Calculated properties

Compound & Symmetry & System & Method & Remark & Smallest-magnitude principal value of the ¹³C hyperfine tensor [MHz] & Intermediate-magnitude principal value of the ¹³C hyperfine tensor [MHz] & A(¹³C) principal value (largest in magnitude) [MHz] & Core-polarization contribution to the ¹³C isotropic hyperfine coupling constant [MHz] \\
\hline
4H-SiC & - & complex formed by a C vacancy defect and a substitutional Sc impurity at the Si site, 4H polytype, charge 0, spin 1/2, on the hexagonal site of C and the quasi-cubic site of Si, about Cs symmetry, nucleus: C with 4 Si at 1.87 to 1.90 Å, 4.9 Å from the atom with the most spin, mean of 2 alike & hybrid DFT (HSE06) & - & 16.5 & 16.6 & 25.1 & -2.47 \\
C & Fd-3m & Ga on C's site, charge +1, spin 1, about C3v symmetry, nucleus: C with 3 C at 1.51 Å and 1 Ga at 1.76 Å, 2.95 Å from the atom with the most spin & hybrid DFT (HSE06) & probably depends on the cell's size & -3.55 & -3.55 & -5.50 & -0.69 \\